Simulation summary

| compound | space group | case | theory | remark | result |
|---|---|---|---|---|---|
| Au2CuSn | P3m1 | - | r2SCAN | - | calculated band gap 0.0 eV |
| rock-salt zinc monoxide | - | - | r2SCAN | doubtful: it includes the strain energy of another functional's geometry | energy relative to the wurtzite structure 92.33 meV/atom |
| ordered Hg0.25Zn0.75Te | Amm2 | -2% [010] uniaxial strain | LDA | - | hole mass (harmonic mean over directions) 0.137 m_e; energy relative to the unstrained cell 2.317 meV/atom; uniaxial stress, positive in tension -1.289 GPa |
| SrLuFe4O7 | Cc | - | r2SCAN | - | largest spin moment on one atom 3.880 μB |